Simulation summary

At the SevenNet-l3i5 (machine-learned potential) level, Al1 Ga1 In1 O6 Sc1 in R3 shows a C44 of 76.73 GPa, a highest Gamma-point phonon wavenumber of the calculated cell of 654.2 1/cm, an energy relative to the composition-weighted average of InGaAl₂O₆ and InGaSc₂O₆ in their R3 forms of 21.56 meV per atom, a polycrystalline Poisson's ratio ν (Hill average) of 0.305, a v_L (polycrystal) of 7.402 km/s and a S-wave velocity of the polycrystalline material of 3.919 km/s.

At the Stillinger-Weber (force field) level, Hg4 Se5 Zn1 in R3m shows a C44 of 16.51 GPa, a polycrystalline Poisson's ratio ν (Hill average) of 0.338, a v_L (polycrystal) of 3.227 km/s, a S-wave velocity of the polycrystalline material of 1.597 km/s and a θ_D from the mean sound velocity of 178.0 K.